r²SCAN run on O vacancy with added 2 H near the interface of SiO2 on the polar faces of 4H-SiC (model 3), 0.8 Å deep in amorphous SiO2 measured from interface 1, SiO2 on the (0001) Si face of 4H-SiC (remark: one site in one model; one charge is only metastable; the same calculation in HSE06 missed its lab check) finished: transition level above valence band of 4H-SiC (+1/0) = -0.09 eV, transition level above valence band of 4H-SiC (0/-1) = 2.97 eV
HSE06 on r2SCAN geometries run on amorphous Ga-Zn mixed oxide with a molar Ga-to-Zn ratio of 1:1, O atom (bonded to 2 Ga and 2 Zn at 1.92 to 2.09 Å), non-defective cell, melt-quench realization 8 (remark: such values missed their lab check; a learned potential made the glass) finished: quadrupole coupling C_Q of ¹⁷O = 3.30 MHz
r²SCAN run on amorphous In-Ga-Zn oxide (In:Ga:Zn = 2:1:1), In atom (bonded to 6 O; 3.62 Å from the defect) at an O vacancy with one H 2.2 Å away (charge -1; as H on metal; the missing O was bonded to 1 In and 2 Ga; the metals nearest to the vacant site are Ga at 1.0 Å, Ga at 1.8 Å, In at 2.7 Å, In at 3.0 Å and Zn at 3.4 Å) (remark: not checked against measurements; a learned potential made the glass; metals trap two of the electrons, and in HSE06 such forms are almost never as stable as charge +1; without the cell's charged background, about 0.2 eV higher per unit of positive charge; with the core hole its sign may differ) finished: initial-state In 1s binding-energy shift (relative to its element's mean in the defect-free film) = -0.03 eV, initial-state In 1s binding-energy shift (relative to the same atom without the defect) = -0.04 eV
HSE06 on r2SCAN geometries run on low-density a-InGaZnO4 model with ρ = 5.24 g·cm⁻³, In atom (bonded to 5 O; to 6 O without the defect; 2.57 Å from the defect) at an O vacancy (charge +2; the missing O was bonded to 1 In and 2 Ga; nearest metals Ga at 2.0 Å, In at 2.6 Å, Zn at 2.8 Å, Ga at 2.8 Å and Ga at 3.2 Å) (remark: such values missed their lab check, which had only other elements; a learned potential made the glass; includes a lasting rearrangement of the glass) finished: quadrupole coupling C_Q of ¹¹⁵In = 167 MHz
B2GP-PLYP-D3(BJ)//ωB97X-D3(BJ) run on electron-impact cracking of Co(CF3)(CO)4 gas to Co(CF3)(CO)3⁺ + CO + 2e⁻ (remark: not checked against measurements; the double hybrid and the other functionals disagree) finished: thermochemical threshold energy at 0 K = 10.71 eV
r²SCAN run on amorphous In-Ga-Zn-O (In:Ga:Zn = 3:1:1), In atom (neighbours O at 2.06, 2.07, 2.12, 2.12 and 2.40 Å; nearest metal Ga at 3.17 Å; 3.98 Å from the defect) at an O vacancy with one H 2.4 Å away (charge 0; as H on metal; the missing O was bonded to 3 In and 1 Ga; the metals nearest to the vacant site are Ga at 1.6 Å, In at 2.3 Å, In at 2.5 Å, In at 3.6 Å and Ga at 3.8 Å) (remark: not checked against measurements; a learned potential made the glass; it may ionize in a larger cell; this method's Ga and In couplings were 30 to 70% too small in two measured radicals; the isotropic part lacks core polarization; this form is never the stable one in HSE06) finished: isotropic ¹¹⁵In hyperfine coupling = 149 MHz, principal ¹¹⁵In hyperfine value (smallest in size) = 145 MHz, principal ¹¹⁵In hyperfine value (middle in size) = 146 MHz, principal ¹¹⁵In hyperfine value (largest in size) = 155 MHz
r2SCAN+rVV10 run on amorphous Y2Si2O7 network, one N2 molecule, at one cell's bottleneck, in a ring of 4 Y, 2 Si and 6 O atoms, centred 1.15 Å from the nearest atom of the undisturbed glass, closest contact N to O 2.32 Å, at the transition state (remark: a learned potential made the glass; bonds of the glass change; a lower path may be missing) finished: Bader charge of the molecule = -0.10 e, bond length in the molecule = 1.117 Å, largest displacement of an atom of the glass = 1.65 Å, strain energy of the glass = 1.75 eV
rev-vdW-DF2 run on cyclo-C(O)CCH2CHCHCCHCH_ads at the Rh(100) surface finished: shortest bond from adsorbate O to surface Rh = 2.12 Å, shortest bond from adsorbate C to surface Rh = 2.02 Å, O-C bond length within the adsorbate = 1.35 Å, longest C-C bond length within the adsorbate = 1.53 Å
r²SCAN run on amorphous In-Zn oxide (In:Zn = 1:5), O atom (bonded to 4 Zn at 1.91 to 1.98 Å), defect-free, quenched sample 3 (remark: such values missed their lab check; a learned potential made the glass) finished: quadrupole coupling C_Q of ¹⁷O = 1.63 MHz, field-gradient asymmetry η = 0.32
r²SCAN run on zircon-type hafnium silicate, nearest-neighbor N_O–H_i pair, q = +2 (remark: such values missed their lab check) finished: initial-state O 1s binding-energy shift from the perfect crystal (one atom 4.0 Å from the defect's centre) = 0.90 eV, initial-state O 1s binding-energy shift from the perfect crystal (one atom 4.1 Å from the defect's centre) = 0.83 eV
harmonic transition-state theory on rev-vdW-DF2 run on surface step AlCl3* + CuCl* → AlCl4* + Cu* on the Al/Cu-terminated (001) surface of η2-CuAl, indexed with b < c < a (remark: this method missed its lab check on barriers; only an estimate, as no saddle converged; further bonds break past the saddle) finished: log10 of the forward rate constant in s⁻¹ (200 °C, per site at unit coverages) = 6.3, log10 of the forward rate constant in s⁻¹ (300 °C, per site at unit coverages) = 7.3, log10 of the forward rate constant in s⁻¹ (400 °C, per site at unit coverages) = 8.1, log10 of the backward rate constant in s⁻¹ (300 °C, per site at unit coverages) = 12.3
LAK on r2SCAN geometries run on amorphous In-Ga-Zn oxide (In:Ga:Zn = 1:4:1), O atom (neighbours Ga at 1.85 Å (which has 5 O), Ga at 2.00 Å (6 O), In at 2.13 Å (6 O); 2.84 Å from the defect) at interstitial H (charge -1; as H on metal; nearest metals Ga at 1.5 Å, Ga at 2.6 Å, Ga at 2.6 Å, In at 2.9 Å and Zn at 3.2 Å) (remark: such values missed their lab check; a learned potential made the glass; usually not the lowest form at this charge; includes a lasting rearrangement of the glass) finished: quadrupole coupling C_Q of ¹⁷O = 4.27 MHz, field-gradient asymmetry η = 0.88